Formula  System  Theory  Shortest bond from adsorbate N to surface Ge [Å]  Largest change in C-N bond length on adsorption [Å]  Largest change in C-H bond length on adsorption [Å]
HNEtMe adsorbed on bare Ge(100), with buckled dimers (p(2×2))  molecular adsorbate, areal density 0.78 nm⁻²  r²SCAN+rVV10  2.09  0.033  -0.013